First-principles data

According to PBEsol, GeSb3 [No. 166] has a density of electronic states g(E) within roughly 0.4 eV on either side of the Fermi level of 0.395 states/eV per atom, a C11 of 82.31 GPa, a C12 of 49.81 GPa, a C13 of 25.88 GPa, a C33 of 44.18 GPa and a C44 of -10.22 GPa.